{"compound": "CsVS2O8", "space_group": "P-3", "system": "neutral Li interstitial, 36-atom cell", "method": "PBE0-1/3", "calculated gap between filled and empty levels [eV]": 0.986, "net spin moment of the cell [μB]": 7, "largest spin moment on one atom [μB]": 1.938}
{"compound": "Cd₂₆FeS₂₇", "space_group": "Fm-3m", "method": "DFT-PBEsol", "remark": "doubtful: the moment doesn't fit the electron count, so bands are partly filled on this k-mesh", "calculated gap between filled and empty levels [eV]": 0.000}
{"compound": "alpha-CuInSe₂", "system": "point defect Fe_Cu, 12.5% Fe doping", "method": "DFT-PBEsol", "calculated gap between filled and empty levels [eV]": 0.000}
{"compound": "Sn4PtSe10", "space_group": "P-3m1", "system": "neutral Sn vacancy (site 2 of 2), 45-atom cell", "method": "r²SCANh+SOC", "remark": "doubtful: the cell's symmetry or starting geometry may have kept it from a lower structure", "calculated gap between filled and empty levels [eV]": 0.112}
{"compound": "ordered Sn₀.₁₂₅Si₀.₈₇₅C", "space_group": "C2", "system": "point defect Cᵢ[0], 48-atom supercell", "method": "GW (G0W0@r²SCAN)", "calculated gap between filled and empty levels [eV]": 0.809}
{"compound": "HgAs₂", "space_group": "P-3m1", "method": "DFT-PBEsol", "calculated gap between filled and empty levels [eV]": 0.000}
{"compound": "ramsdellite TiO₂", "space_group": "Pnma", "system": "point defect Rh_Ti, site fraction 1/8", "method": "DD-RSH-CAM", "calculated gap between filled and empty levels [eV]": 3.203, "net spin moment of the cell [μB]": 1, "largest spin moment on one atom [μB]": 0.793}
{"compound": "Sr₃Cr₂O₈", "space_group": "C2", "system": "point defect Va_Sr[0] (8-fold site), 26-atom supercell", "method": "DFT-HSE06", "calculated gap between filled and empty levels [eV]": 2.250, "net spin moment of the cell [μB]": 2, "largest spin moment on one atom [μB]": 0.830}
{"compound": "In6As5Sb", "space_group": "C2", "system": "neutral In-on-As antisite (site 4 of 5), 36-atom cell", "method": "DFT-HSE06", "remark": "doubtful: the moment doesn't fit the electron count, so bands are partly filled on this k-mesh", "calculated gap between filled and empty levels [eV]": 0.000, "net spin moment of the cell [μB]": 1, "largest spin moment on one atom [μB]": 0.154}
{"compound": "TaNb₅As₂P₄", "space_group": "P1", "system": "point defect As_Nb[0] (site 3 of 5), 48-atom supercell", "method": "DFT-PBEsol", "calculated gap between filled and empty levels [eV]": 0.000}
{"compound": "In₄Al₂PAs₅", "space_group": "P3m1", "system": "point defect Al_As[0] (site 5 of 5), 36-atom supercell", "method": "DFT-HSE06", "remark": "doubtful: the moment doesn't fit the electron count, so bands are partly filled on this k-mesh", "calculated gap between filled and empty levels [eV]": 0.000, "net spin moment of the cell [μB]": 1, "largest spin moment on one atom [μB]": 0.082}
{"compound": "CdSiP2", "space_group": "I-42d", "system": "Sb substituting for Cd, 1 in 8", "method": "DFT-HSE06", "calculated gap between filled and empty levels [eV]": 0.000}
{"compound": "PbHg₃Te₄", "space_group": "P-43m", "system": "point defect Sb_Pb, site fraction 1/4", "method": "DFT-r2SCAN", "calculated gap between filled and empty levels [eV]": 0.000}
{"compound": "Al₆P₃As₂Sb", "space_group": "Cm", "system": "point defect Va_Al[0] (site 1 of 6), 36-atom supercell", "method": "DFT-HSE06", "calculated gap between filled and empty levels [eV]": 0.432, "net spin moment of the cell [μB]": 1, "largest spin moment on one atom [μB]": 0.133}
{"compound": "Sn₃Ge₈Si", "space_group": "P3m1", "system": "point defect As_Si, site fraction 1/4", "method": "HSE12", "calculated gap between filled and empty levels [eV]": 0.000}
{"compound": "Sb₄S₃SeTe₂", "space_group": "R3m", "system": "point defect I_S (site 2 of 3), 16.7% I doping", "method": "HSE06+D3(BJ)", "calculated gap between filled and empty levels [eV]": 0.000, "largest spin moment on one atom [μB]": 0.197}